DFT results

Task: estimate the r²SCAN result for K2 Pt1 S2 (Cmc2_1, #36).
Answer: lowest q = 0 optical phonon frequency ν_opt (minus sign if imaginary) 21.51 cm⁻¹, ⟨ε_∞⟩ 4.847 and directionally averaged long-wavelength refractive index 2.202

Q: What does MACE-MPA-0 (machine-learned potential) give for Au2 Mg2 Y1 (I4/mmm, #139)?
A: The lowest q = 0 optical phonon frequency ν_opt (minus sign if imaginary) is 57.38 cm⁻¹.

Task: estimate the PET-MAD-S 1.6 (machine-learned potential) result for Ag1 Hg2 In1 S4 (I-42m, #121) (+2% axial strain in the [001] direction).
Answer: lowest q = 0 optical phonon frequency ν_opt (minus sign if imaginary) 16.89 cm⁻¹

Q: What does HSE12 give for Ca1 Ga2 S2 Se2 (Cccm, #66)?
A: The lowest q = 0 optical phonon frequency ν_opt (minus sign if imaginary) is 52.79 cm⁻¹.

Task: estimate the SevenNet-0 (machine-learned potential) result for N1 Pt1 Ta3 (Pm-3m, #221).
Answer: lowest q = 0 optical phonon frequency ν_opt (minus sign if imaginary) 53.06 cm⁻¹

Task: estimate the r2SCAN+D3(BJ) result for AgBS2 (C2/c) (-3% biaxial strain in the (001) plane) (remark: doubtful: it relaxed to a cell whose proportions differ from the given one's by over 8%).
Answer: lowest q = 0 optical phonon frequency ν_opt (minus sign if imaginary) 14.93 cm⁻¹

Q: What does PBEsol give for Ca1 Ni1 Zn4 (P-6m2, #187)?
A: The lowest q = 0 optical phonon frequency ν_opt (minus sign if imaginary) is 91.52 cm⁻¹, the e-ph resistivity at 300 K (I ∥ ab) is 20.53 micro-ohm cm, the c-axis electron-phonon resistivity at 300 K is 11.29 micro-ohm cm, the electron-phonon coupling parameter is 0.438 and the electron mean free path (EMFP) at 300 K is 7.848 nm.

Q: What does r²SCAN give for Ta2ZrSi2C5 (P3m1)?
A: The lowest q = 0 optical phonon frequency ν_opt (minus sign if imaginary) is 42.31 cm⁻¹.